First-principles data

1. Sc2WSi2 (P4/mbm): DFT (r2SCAN) bulk modulus 141 GPa
2. orthorhombic Pb2InTe2Br (Cmcm): r2SCAN+rVV10 bulk modulus 25 GPa
3. orthorhombic LuTh2SiC (Cmcm): DFT (r2SCAN) bulk modulus 88 GPa
4. cubic Co2Mn3O8 (P4332): r2SCAN+U bulk modulus 159 GPa
5. tetragonal InCl (I-42m): r2SCAN+rVV10 bulk modulus 18 GPa
6. LaTh2NbO8 (I-42m): DFT (r2SCAN) bulk modulus 129 GPa
7. trigonal CdP2O6N2H6 (P3): r2SCAN+D4 bulk modulus 42 GPa
8. tetragonal Lu2Sc4WN8 (P-4m2): DFT (r2SCAN) bulk modulus 170 GPa
9. MoTeSe (P-6m2): r2SCAN+rVV10 bulk modulus 45 GPa
10. cubic Ni9As8 (Fm-3m): DFT-PBEsol bulk modulus 124 GPa
11. Na2TeO3 (P21/c): r2SCAN+rVV10 bulk modulus 45 GPa
12. cubic ScZrRu2 (Fm-3m): DFT (r2SCAN) bulk modulus 177 GPa
13. monoclinic GeS (Pm): r2SCAN+rVV10 bulk modulus 33 GPa; vs observed: GeS (alpha-SnS type, Pnma): bulk modulus = 40.7 GPa
14. CaAu2Ge2 (I4/mmm): DFT (r2SCAN) bulk modulus 85 GPa
15. triclinic Sr7Cu16ZnO24 (P1): DFT (r2SCAN) bulk modulus 102 GPa
16. monoclinic HgF2·H2O (P21/m): r2SCAN+rVV10 bulk modulus 46 GPa
17. orthorhombic CsNa3In4Te8 (Pccm): r2SCAN+rVV10 bulk modulus 22 GPa
18. Sc15Mg6B18F2 (P31m): DFT (r2SCAN) bulk modulus 103 GPa
19. rhombohedral KLa4AsTe4 (R-3m): DFT (r2SCAN) bulk modulus 42 GPa
20. orthorhombic WGaB (Cmcm): DFT (r2SCAN) bulk modulus 246 GPa
21. YRu4Ge2 (P42/mnm): DFT (r2SCAN) bulk modulus 197 GPa
22. orthorhombic MnFe2Al2 (Cmmm): DFT (r2SCAN) bulk modulus 120 GPa
23. orthorhombic KTi6Ru6Al2Bi2 (Pmm2): DFT (r2SCAN) bulk modulus 79 GPa
24. ZnAlReO3N (P-4m2): DFT (r2SCAN) bulk modulus 228 GPa